Formula & Case & Method & Remark & Pt 4f7/2 core-level binding energy relative to E$_{F}$ (calibrated against one experimental peak) [eV] & Pt 4f7/2 CLS relative to the substrate component [eV] \\
\hline
bare Pt(111) slab & surface Pt atom (bonded to 9 Pt, and to Hf of the adsorbate; 0.1 Å above the adsorbate-free surface's top heavy atom; one of 2 alike) beside the adsorbed product of the step Hf(NMe2)4 → Hf(NMe2)3* + NMe2*, coverage 0.94 × 10¹⁴ cm⁻² & RPBE ΔSCF on r2SCAN+rVV10 geometries & its lab check passed, but had no case like this; the program warned about the relaxation's electronic state; the product may have lower forms & 70.96 & -0.11 \\